DFT results

[r2SCAN] Sn2NbTe4 [C2/m]: mean distance from the Sn site to its 9 nearest neighbours = 3.415 Å